DFT results

Crystal & Case & Theory & Remark & Result \\
\hline
dried amorphous SiO2, with strained, exposed Si and 1.4 free OH per nm² & surface O atom (bonded to H and Si, and to Al of the adsorbate; 0.3 Å below the adsorbate-free surface's top heavy atom) beside intact adsorbed AlCl3, coverage 0.69 per nm² & r²SCAN on r²SCAN+rVV10 geometries & one small patch, and a learned potential made the glass; the surface is metastable, as it has a lower form; at best metastable, as a reacted form is lower & Bader atomic charge q(O) in the electronic ground state -1.53 e; O Bader charge (core-hole state, incl. hole charge) -1.05 e \\
(-111)-oriented monoclinic HfO2 after surface hydroxylation (2.3 × 10¹⁴ terminal and 2.3 × 10¹⁴ bridging OH groups/cm²) & O atom (in C3H9HfO3; bonded to C and Hf, and to Hf of the surface; one of 2 alike) of the adsorbed product of the step O-H* + Hf(OMe)4 → O-Hf(OMe)3* + MeOH, adsorption density 0.76 nm⁻² & r²SCAN on r²SCAN+rVV10 geometries & the product may have lower forms & Bader atomic charge q(O) in the electronic ground state -1.25 e; O Bader charge (core-hole state, incl. hole charge) -0.73 e; gain in QTAIM electron population of the adsorbate due to the core hole (exaggerates the charge transfer) 0.22; CLS_max − CLS_min for O 1s over like atoms (initial state) 0.21 eV \\